Simulation summary

S1 Te2 Zn3 [Cc, no. 9] by HSE06 → formation energy from the elements -0.69 eV per atom
ordered Cd0.4Zn0.6S [Cm, no. 8], (010) facet, 3.9 Å thick film by WC → ionization potential (IP) 6.13 eV
orthorhombic Cu2ZnSiSe4, antimony atom occupying a silicon lattice site (Sb(Si)), on 1 of 4 sublattice sites by r2SCAN → total magnetic moment per cell 0.989 μB, largest on-site spin moment 0.126 μB
Hf3SnO8 [P2], In substituting for Hf (site 1 of 3), 1 in 6 by SevenNet-l3i5 (machine-learned potential) → ΔE_sub 7.40 eV
Fe3 Ti2 Zr1 [P4/mmm, no. 123] by HSE06 → calculated bandgap energy 0.00 eV
Li3N [P6/mmm], S substituting for N, 1 in 8 by r2SCAN (remark: doubtful) → ΔV_atom/V_atom 6.812 %
Ag1 Au3 Hg3 Mg2 [Cm, no. 8] by r²SCAN-L (remark: doubtful: it includes the strain energy of another functional's geometry) → formation energy from the elements -0.11 eV per atom
Mo1 O6 Sc2 [P4_2/mnm, no. 136], (001) facet, 4.6 Å thick film by r2SCAN → ionization potential (IP) 4.65 eV
Ag1 Al4 Cu1 [P3m1, no. 156], (11-20) facet, 8.5 Å thick film by SevenNet-l3i5 (machine-learned potential) → surface formation energy 0.88 J/m^2
chalcopyrite AgAlS2 by HSE06 → calculated maximum gap around the Fermi energy 3.155 eV, calculated energy separation between the highest filled and lowest empty states 3.155 eV; vs observed: band gap 3.13 eV (chalcopyrite)
C1 Ni1 O5 [P1, no. 1], free-standing 2D crystal, 2 layers thick by optB86b-vdW+U (remark: doubtful: the run may have ended in a false, metastable or unconverged electronic or spin state) → largest on-site spin moment 1.603 μB
Cr4 N1 [Fdd2, no. 43] by HISS → electronic DOS in a window of about ±0.2 eV centered on the Fermi energy 0.493 states/eV per atom